DFT results

Ge5 N8 Si1 in Pm, monoclinic, Al at the Ge position (AlGe) (site 2 of 5), 1 of 10 replaced / PBE+D3 / theoretical electronic gap between occupied and empty levels: 0.000 eV
rutile germanium dioxide, (100) facet, 17.7-Å-thick slab / PBE+D3(BJ) / IP: 8.3 eV
Ge1 Pd2 Si1 in Pmn21, orthorhombic, (100) facet, 5.2-Å-thick slab / WC (remark: doubtful: it includes the strain energy of another functional's geometry) / γ_surf: 1.5 J/m²
Pd1 Pt1 Si2 in Pmc21, orthorhombic, (010) facet, 12.2-Å-thick slab / PBEsol (remark: doubtful: it includes the strain energy of another functional's geometry) / γ_surf: 2.2 J/m²
barium cuprate in Cmcm, orthorhombic / MACE-MPA-0 (machine-learned potential) / formation energy per atom: -1.8 eV/atom
Ge1 N4 Si2 in P21/m, monoclinic, (010) facet, 7.4-Å-thick slab / HSE06@PBE / IP: 6.7 eV
Pb1 S1 Se2 Sn2 in P-3m1, trigonal, (10-10) facet, 3.6-Å-thick slab / PET-OMat-S (machine-learned potential) / γ_surf: 0.4 J/m²
Hf1 S4 Sn1 in P2/m, monoclinic, Nb at the Hf position (NbHf), +1.5% biaxial strain in the (100) plane ({0001} of the parent hexagonal lattice), 1 in 4 substituted / PBE+D3(BJ) / substitution energy E_sub: 1.8 eV
S3 Se1 Ti1 Zr1 in P3m1, trigonal, P at the S position (PS) (site 2 of 3), 1 of 12 replaced / r²SCAN (remark: doubtful) / electronic density of states near the Fermi level (within about 0.4 eV): 0.231 states/eV per atom
In1 O6 P1 Sr2 in Fm-3m, cubic, (110) facet, 8.2-Å-thick slab / HSE06@PBE / theoretical minimum direct band gap: 1.728 eV
copper monotelluride in Fm-3m, cubic, (110) facet, 3.8-Å-thick slab / r²SCAN / electronic density of states near the Fermi level (within about 0.2 eV): 1.058 states/eV per atom
NaSb in P21/c, (001) surface, 16.7 Å film / HSE06@PBE / theoretical E_g: 1.2 eV; vs experiment: bulk NaSb (P21/c): band gap 0.82 eV